alpha-TiPt, (100) surface plane, 6.9 Å slab; LDA (remark: doubtful: it includes the strain energy of another functional's geometry); surface energy per unit area 2.28 J m⁻²
zirconium monogermanide (ZrGe) (P6_3/mmc), (10-10) surface plane, 13.2 Å slab; PBEsol (remark: doubtful: it includes the strain energy of another functional's geometry); surface energy per unit area 1.34 J m⁻²
TaNbN (tantalum niobium nitride) (P4/nmm), (100) surface plane, 7.9 Å slab; PBE; surface energy per unit area 2.38 J m⁻²
TiNbB2 (titanium niobium boride) (Amm2), (010) surface plane, 6.5 Å slab; PBEsol; surface energy per unit area 3.84 J m⁻²
Co-Al compound Co3Al4 (C2/m), (001) surface plane, 13.5 Å slab; PBEsol; surface energy per unit area 1.86 J m⁻²
PdCu5 (C2/m), (100) surface, 6.3 Å film; PBE; surface energy per unit area 1.41 J m⁻²
Ir-Sn compound IrSn2 (Fm-3m), (110) surface plane, 4.5 Å slab; PET-OMAD-S (machine-learned potential); surface energy per unit area 0.99 J m⁻²
Cu-Sn compound Cu3Sn (P6_3/mmc), (0001) surface plane, 4.2 Å slab; MACE-MPA-0 (machine-learned potential); surface energy per unit area 0.78 J m⁻²
pyrite-type magnesium ditelluride (Pa-3), (111) surface plane, 8.2 Å slab; PBE+D3(BJ) (remark: doubtful: it includes the strain energy of another functional's geometry); surface energy per unit area 0.88 J m⁻²
LiB2C4 (Amm2), (010) surface plane, 3.9 Å slab; RPBE (remark: doubtful: it includes the strain energy of another functional's geometry); surface energy per unit area 3.47 J m⁻²
zinc-blende GaSb (F-43m), (110) surface, 4.4 Å film; PBE; surface energy per unit area 0.36 J m⁻²
NaSrP (sodium strontium phosphide) (P-62m), (10-10) surface plane, 6.7 Å slab; SevenNet-0 (machine-learned potential); surface energy per unit area 0.58 J m⁻²
Pb5S4Se (R-3m), (11-20) surface plane, 8.4 Å slab; r²SCAN (remark: doubtful: it includes the strain energy of another functional's geometry); surface energy per unit area 0.32 J m⁻²
orthorhombic MgSiN2 (Pna21), (010) surface, 9.7 Å film; PBEsol; surface energy per unit area 2.13 J m⁻²
B20 nickel monosilicide (P2_13), (001) surface plane, 4.5 Å slab; vdW-DF-cx (remark: doubtful: it includes the strain energy of another functional's geometry); surface energy per unit area 1.49 J m⁻²
InY2AlN4 (indium yttrium aluminum nitride) (P3m1), (11-20) surface plane, 5.4 Å slab; PBEsol; surface energy per unit area 1.22 J m⁻²
wurtzite cadmium(II) selenide (P6_3mc), (10-10) surface plane, 11.2 Å slab; PBE+D3(BJ); surface energy per unit area 0.41 J m⁻²
V2Cl (vanadium chloride) (C222), (001) surface plane, 17.2 Å slab; PET-OMAD-S (machine-learned potential); surface energy per unit area 3.98 J m⁻²
CdHgZnTe3 (Imm2), (100) surface, 9.0 Å film; PBEsol; surface energy per unit area 0.25 J m⁻²
Ga2Al2As3Sb (R3m), (11-20) surface plane, 10.2 Å slab; PET-MAD-S 1.6 (machine-learned potential); surface energy per unit area 0.69 J m⁻²
Ni-Cu-Al compound NiCu2Al3 (P-3m1), (10-10) surface plane, 3.6 Å slab; revPBE (remark: doubtful: it includes the strain energy of another functional's geometry); surface energy per unit area 1.31 J m⁻²
zirconium orthogermanate (ZrGeO4) (C2/m), (100) surface plane, 5.6 Å slab; rigid-ion Morse (force field); surface energy per unit area 1.19 J m⁻²
KLaTi2O6 (potassium lanthanum titanium oxide) (I-42m), (100) surface plane, 5.5 Å slab; PBE; surface energy per unit area 0.63 J m⁻²
monoclinic hafnium(IV) oxide, (001) surface plane, 5.2 Å slab; PBEsol; surface energy per unit area 1.45 J m⁻²
TaNbC2 (tantalum niobium carbide) (P4/mmm), (110) surface plane, 6.7 Å slab; RPBE (remark: doubtful: it includes the strain energy of another functional's geometry); surface energy per unit area 1.33 J m⁻²
Ga5PAs4 (R3m), (11-20) surface plane, 4.0 Å slab; optB88-vdW (remark: doubtful: it includes the strain energy of another functional's geometry); surface energy per unit area 0.60 J m⁻²
Zr2Ti3N5 (zirconium titanium nitride) (C2/m), (100) surface plane, 18.0 Å slab; SevenNet-l3i5 (machine-learned potential); surface energy per unit area 2.40 J m⁻²
wurtzite aluminium arsenide, (10-10) surface plane, 6.9 Å slab; LDA (remark: doubtful: it includes the strain energy of another functional's geometry); surface energy per unit area 0.80 J m⁻²
Ta-Nb compound Ta5Nb (P2/m), (100) surface plane, 8.5 Å slab; PBE (remark: doubtful: it includes the strain energy of another functional's geometry); surface energy per unit area 2.88 J m⁻²
ZrCuSi2 (zirconium copper silicide) (P4/nmm), (100) surface plane, 3.7 Å slab; PBEsol; surface energy per unit area 1.92 J m⁻²
Zn3SeTe2 (P3m1), (11-20) surface plane, 6.3 Å slab; PBEsol; surface energy per unit area 0.35 J m⁻²
MgBC (P-6m2), (11-20) surface plane, 5.7 Å slab; PET-OMAD-S (machine-learned potential); surface energy per unit area 1.73 J m⁻²